orthorhombic Na$_3$Sr$_2$EuBiSb$_2$ (#38)
functional: r2SCAN+rVV10
total magnetic moment per atom: 0.78 Bohr magnetons per atom

CaGdO(BO3) (Pnma)
functional: r²SCAN
total magnetic moment per atom: 0.00 Bohr magnetons per atom

hexagonal CrMnPt$_6$ (#187)
functional: r²SCAN
total magnetic moment per atom: 0.00 Bohr magnetons per atom

orthorhombic TaCrCo (#38)
functional: r²SCAN
total magnetic moment per atom: 0.58 Bohr magnetons per atom

triclinic iron tribromide (FeBr$_3$) (#1)
functional: r2SCAN+U+rVV10
total magnetic moment per atom: 0.00 Bohr magnetons per atom

tetragonal Mn$_3$Pd$_{12}$Zn (#123)
functional: r²SCAN
total magnetic moment per atom: 0.00 Bohr magnetons per atom

tetragonal VCo$_4$Ni$_{15}$ (#123)
functional: r²SCAN
total magnetic moment per atom: 0.00 Bohr magnetons per atom

tetragonal V$_3$Ni$_{12}$Zn (#123)
functional: r²SCAN
total magnetic moment per atom: 0.00 Bohr magnetons per atom

rhombohedral Sc$_3$MnFe$_8$ (#160)
functional: r²SCAN
total magnetic moment per atom: 1.63 Bohr magnetons per atom

monoclinic Fe$_2$Ni$_3$Pd$_2$ (#12)
functional: r²SCAN
total magnetic moment per atom: 1.29 Bohr magnetons per atom

orthorhombic LaMnGe$_2$ (#63)
functional: r²SCAN
total magnetic moment per atom: 0.00 Bohr magnetons per atom

orthorhombic Sr$_2$MnHfSe$_5$ (#36)
functional: r2SCAN+rVV10
total magnetic moment per atom: 0.00 Bohr magnetons per atom